Computed values

1. a free-standing (112) film of 8 cation layers cut from tetragonal (P42/nmc) ZrO2, indexed on a 3.6 × 3.6 × 5.2 Å cell, with 1 H2O taken up on each face per 37 Å² cell: r2SCAN+rVV10 (remark: this method missed its lab check; it may have no barrier to the lower form; only metastable) surface formation energy (mean of both faces, relative to the crystal and free H2O at 0 K) 0.91 J/m², ΔE_ads per H2O vs. the bare slab (exothermic if negative) -2.386 eV
2. slab model of the monoclinic HfO2 (100) surface (P21/c, free-standing, 6 cation layers), at -1.5% biaxial strain, bare: one-shot HSE06 on r2SCAN+rVV10 orbitals and geometries (remark: not checked against measurements) surface formation energy (mean of both faces, relative to the equally strained crystal) 1.88 J/m², energy above the unstrained bulk P21/c phase 538.6 meV per cation, parent-crystal energy at the film's strain, referenced to the bulk monoclinic P21/c phase at zero strain 23.8 meV per cation
3. unsupported (010) nanosheet comprising 6 cationic layers of orthorhombic Pca21-Hf0.5Zr0.5O2, polar axis c, Hf and Zr in alternate planes, with 1 × (O replaced by 2 Cl) on each face per 27 Å² cell: r2SCAN+rVV10 (remark: not checked against measurements) surface formation energy (mean of both faces, relative to the crystal and free HCl and H2O at 0 K) 1.18 J/m², formation energy relative to bulk monoclinic P21/c and gas-phase HCl and H2O at 0 K 363.7 meV per cation, energy of the uncleaved crystal above the bulk monoclinic phase (space group P21/c) 38.7 meV per cation, E_sub per substitution of 2 Cl for one O on the pristine slab, using HCl and producing H2O (negative when energetically favoured) -1.700 eV, abs(E_vac(top face) − E_vac(bottom face)) 0.00 eV, shift in bulk-based ionization potential from the bare-slab value (averaged over both surfaces) 1.16 eV